Calculated properties

r²SCAN predicts that Cd5 Sn3 [P4/mmm] (lattice parameters set to In$_5$Sn$_3$ values) (remark: doubtful) has an electronic density of states near the Fermi level (within about 0.2 eV) of 0.424 states/eV per atom. PBEsol+D3(BJ) predicts that C4H12F4O2Se2Sn2 [P-1] (-1.2% uniaxial strain along [100]) (remark: doubtful: the cell may not be fully relaxed) has a CBM effective mass of 1.57 m₀. SevenNet-l3i5 (machine-learned potential) gives S3 Sn1 Sr2 [Immm] an average volume per atom of 27.3 Å³/atom. r²SCAN gives Pu4As3P [Pm-3m] (+1% biaxial strain in the (001) plane) an average volume per atom of 25.7 Å³/atom. r2SCAN+rVV10 gives ordered Mo$_{0.75}$W$_{0.25}$Te$_2$ [Imm2] (remark: doubtful) a CBM effective mass of 0.50 m₀. PBEsol+DMFT predicts that Au1 Cr1 Zr2 [P4/mmm] (lattice parameters set to Zr$_2$MoAu values) has a largest paramagnetic-state d-shell local moment at long times of 0.649 Bohr magnetons, a largest unscreened (instantaneous) d-shell local moment of 2.050 Bohr magnetons and a mass enhancement m*/m of 1.266. PET-OMat-S (machine-learned potential) gives Ba2 P3 Pd3 [Immm] a formation energy of -0.84 eV atom⁻¹. r²SCAN gives Au1 Cu2 Ni3 Sn2 [Amm2] (+3% [001] uniaxial strain, lateral dimensions fixed) a mean NN distance of 2.602 angstrom, a shortest bond length from Cu to its first coordination sphere of 2.502 angstrom and a maximum distance from Cu to its first-shell neighbors of 3.128 angstrom. OFR2 predicts that Ag1 Hf1 Zr2 [P4/mmm] (+2% equibiaxial strain in (110), other strain components zero) has an electronic density of states near the Fermi level (within about 0.2 eV) of 0.857 states/eV per atom, an average Fermi velocity of 2.617 10⁵ m/s, an E$_{strain}$ of 11.56 meV per atom and an avg. in-plane stress (+ = tension) of 4.421 GPa. SevenNet-0 (machine-learned potential) predicts that Rb2ZnF2I2 [I4/mmm] (remark: without LO-TO splitting) has a maximum zone-center phonon frequency (no LO-TO splitting) of 208 1/cm. SevenNet-0 (machine-learned potential) gives Ta2SnSe4 [Imm2] a Hill shear modulus of 14.10 GPa, a Hill-averaged Young's modulus of 38.84 GPa, a ν$_{VRH}$ of 0.377, a longitudinal wave velocity of the polycrystalline aggregate of 3.040 km/s, a S-wave velocity of the polycrystalline material of 1.349 km/s and an elastic-constant Debye temperature T$_D$ of 156.3 K. MACE-MPA-0 (machine-learned potential) predicts that O4 Pt1 Zr1 [I4$_1$md] has a Hill shear modulus of 58.48 GPa, a Hill-averaged Young's modulus of 159.2 GPa, a C11 of 343.5 GPa, a C12 of 45.34 GPa, a C13 of 160.7 GPa and a C33 of 320.9 GPa. HSE06 gives Au3 O4 Sb1 [P$\bar{4}$3n] a theoretical bandgap energy of 0.00 eV. GGA-PBEsol predicts that SrTe3 [P-421m] has a C13 of 22.09 GPa, a C33 of 66.85 GPa, a C44 of 23.73 GPa, a ν$_{VRH}$ of 0.253, a longitudinal wave velocity of the polycrystalline aggregate of 3.230 km/s and a S-wave velocity of the polycrystalline material of 1.857 km/s. r²SCAN gives ordered Mg$_{0.5}$Cd$_{0.5}$Se [P3m1] a ΔE relative to P$\bar{6}$m2 of -89.04 meV per atom. WC gives Nb1 O2 P1 Sr1 [P4/mmm] an electronic density of states near the Fermi level (within about 0.2 eV) of 0.117 states/eV per atom. Stillinger-Weber (force field) predicts that Cd7Se3Te4 [R3m] has an average volume per atom of 31.2 Å³/atom. HSE06 predicts that C2 Ga4 S1 Se1 [I$\bar{4}$] has a theoretical direct band gap of 2.248 eV and a direction-averaged hole mass m$_h$ (harmonic mean) of 0.315 m₀. GGA-PBEsol gives C4 Ta1 W2 Zr1 [C2/m] an average volume per atom of 10.9 Å³/atom. vdW-DF2 gives C [C2/m] a theoretical direct band gap of 5.022 eV. When C (diamond, Fd-3m) is measured, the smallest direct gap is 7.4 eV (300 K). GGA-PBEsol gives Cu1 P1 Pt1 Te2 [Cmc2$_1$] a K$_0$ of 103 GPa. HSEsol gives InGa2 [I4/mmm] (+1% uniaxial strain along [100]) (remark: doubtful: differences from other cells or methods may come from unequal k-meshes, smearings or other settings) an E$_{strain}$ of 0.473 meV per atom and a longitudinal stress in uniaxial tension (+) or compression (−) of -0.110 GPa. PET-MAD-S 1.6 (machine-learned potential) gives Ag3 Al2 In1 Se6 [I$\bar{4}$] (remark: without LO-TO splitting) a maximum zone-center phonon frequency (no LO-TO splitting) of 364 1/cm. LDA+U predicts that cuprous hexafluoroantimonate (CuSbF$_6$) [P$\bar{3}$1c] (remark: doubtful: so small a gap may close between the k-points) has a theoretical bandgap energy of 0.07 eV.